Calculated properties

Q: What does RPBE + transition-state theory with r2SCAN vibrations give for the Al adatom on Al/Ni-terminated D513 Ni2Al3(11-20) (unreconstructed) (remark: the same calculation in r2SCAN missed its lab check on pure metals' adatoms; its lowest form is Al on Ni's site plus Ni adatom; this ideal face wouldn't be stable in equilibrium)?
A: The log10 of the defect diffusion coefficient in cm²/s at 300 °C perpendicular to [001] is -10.6.

Q: What does HSE06 on r2SCAN geometries give for an In atom (bonded to 4 O; 2.50 Å from the defect) at interstitial H (charge -1; as H on metal; nearest metals Zn at 1.6 Å, In at 2.5 Å, Zn at 2.7 Å, Zn at 3.0 Å and In at 3.1 Å) in InGaZnO4 (amorphous, low density, 4.75 g/cm³) (remark: such values missed their lab check, which had only other elements; a learned potential made the glass; usually not the lowest form at this charge; includes a lasting rearrangement of the glass)?
A: The ¹¹⁵In quadrupolar coupling constant C_Q is -377 MHz.

Q: What does DFT (PBEsol) give for Ni on Ti's site in TiSi2 (space group Fddd) (with a the shortest axis and c the longest) (remark: not checked against measurements)?
A: The E_f − E_f,min for Ni sites, Ti-rich limit bounded by zero native defect formation energy is 1.76 eV, the E_f − E_f,min for Ni sites, Si-rich limit bounded by zero native defect formation energy is 0.00 eV and the formation energy above that of the most favorable Ni site, for chemical potentials at the middle of their allowed range is 0.00 eV.

Task: estimate the LAK + Landauer transport result for Al substituting for Ru at the asymmetric 35.4° grain boundary (1 -4 1)/(-11 -4 5) (Σ27) in CsCl-type RuAl (lowest arrangement found, 1.77 antisite atoms per nm²) (remark: the same calculation in r2SCAN missed its lab check on pure metals' clean boundaries; includes any change in the boundary's own structure).
Answer: RA_doped − RA_clean -0.086 fΩ m²

Task: estimate the r2SCAN-D4//ωB97X-D3(BJ) result for the entrance-channel complex of the gas-phase Al(CH3)2Cl + SiH3N(CH3)2 → Al(N(CH3)2)(CH3)2 + SiH3Cl exchange reaction (total electron spin 0) (remark: not checked against measurements).
Answer: H(298 K) − ΣH(free reactants, 298 K) -109.4 kJ/mol

Q: What does r2SCAN ΔSCF on r2SCAN+rVV10 geometries give for a surface In atom (bonded to 4 P; 1.6 Å below the surface's top heavy atom; one of 8 alike) of InP(100)-(2×2), ending in P dimers with one H each (remark: its lab check passed, but had no case like this; its calibration, in a metal, may not carry over)?
A: The In 3d5/2 CEBE (vs. vacuum, calibrated to one measured line) is 449.04 eV.

Task: estimate the DFT (PBEsol) result for TiO2:Sc (rutile, 2 Sc_Ti + 1 V_O in 8 f.u.) (lowest-energy configuration found, (101) film coherently strained to IrO2, space group P1) (remark: not checked against measurements).
Answer: energy cost of straining the stress-free cell 38.2 meV per formula unit, avg. in-plane stress (tensile +, compressive −) -7.4 GPa, imposed in-plane lattice strain via the basal cell edge (+ = tensile) -3.75 % and imposed in-plane lattice strain via the c-axis length (+ = tensile) 3.66 %

Q: What does r2SCAN on r2SCAN+rVV10 geometries give for intact adsorbed H2Se on Ir(111)-(2×2) with 0.25 ML of O in fcc sites (adsorption density 0.98 nm⁻²)?
A: The surface work function in the presence of the adsorbate is 4.94 eV.